tetragonal Si1 Zr2 (space group I4/mcm), Ba-on-Zr substitution (BaZr), substitution level 1/16 / MACE-MPA-0 (machine-learned potential) / substitution energy 3.92 eV
orthorhombic Al2 Ga8 Zn1 (space group Cmmm), Pb-on-Al substitution (PbAl), substitution level 1/6 / DFT-PBEsol (remark: doubtful: the cells may differ in a second way, such as a distortion that only some of them made, so their differences needn't come from the stated change) / substitution energy 0.25 eV
cubic Fe1 Ni4 Zr1 (space group F4̄3m), Pt-on-Ni substitution (PtNi), substitution level 1/16 / DFT-r2SCAN / substitution energy -0.67 eV
trigonal B2 Zr1 (space group P3̄m1), Mo-on-Zr substitution (MoZr), substitution level 1/18 / PET-MAD-S 1.6 (machine-learned potential) / substitution energy 2.21 eV
rhombohedral ordered Cd₀.₇₅Zn₀.₂₅S₀.₇₅Te₀.₂₅ (space group R3m), Cl-on-Te substitution (ClTe), substitution level 1/4 / OFR2 (remark: doubtful: it includes the strain energy of another functional's geometry) / substitution energy -0.10 eV
monoclinic ordered Ga₀.₅Al₀.₅As₀.₅Sb₀.₅ (space group Cm), Ge-on-Ga substitution (GeGa) (site 1 of 3), substitution level 1/9 / SevenNet-l3i5 (machine-learned potential) / substitution energy 0.86 eV
wurtzite CdTe (space group P6₃mc), Be-on-Cd substitution (BeCd), substitution level 1/18 / DFT-r2SCAN / substitution energy 0.51 eV
trigonal As2 Cu2 Hf1 (space group P3̄m1), S-on-As substitution (SAs), substitution level 1/18 / DFT-r2SCAN / substitution energy -0.16 eV
tetragonal Pt1 S1 (space group P4₂/m), B-on-Pt substitution (BPt) (site 1 of 3), substitution level 1/16 / DFT-r2SCAN / substitution energy 3.02 eV
Pt3Al (space group P4/mbm), Fe substituting for Al, 1 in 8 / DFT-PBEsol / substitution energy 2.34 eV
tetragonal Cu2 Ge1 Te4 Zn1 (space group I4̄2m), Re-on-Ge substitution (ReGe), substitution level 1/5 / DFT (LDA) (remark: doubtful: it includes the strain energy of another functional's geometry) / substitution energy 2.68 eV
β-GaS (space group P6₃/mmc), Ge-on-Ga substitution (GeGa), substitution level 1/16 / rVV10 (remark: doubtful) / substitution energy 1.70 eV
tetragonal VIr, Zn-on-Ir substitution (Zn_Ir), substitution level 1/16 / DFT-PBEsol / substitution energy 0.74 eV
rhombohedral Ir1 Ni1 Si4 (space group R3̄m), Ge-on-Si substitution (GeSi) (4-fold site), substitution level 1/16 / DFT-HSE06 (remark: doubtful: it includes the strain energy of another functional's geometry) / substitution energy 0.63 eV
A15 Ta₃Au (space group Pm3̄n), Y-on-Au substitution (YAu), substitution level 1/8 / r2SCAN+SOC / substitution energy 2.55 eV
monoclinic ordered AlP₀.₂Sb₀.₈ (space group Cm), S-on-P substitution (SP), substitution level 1/5 / DFT-r2SCAN / substitution energy 0.38 eV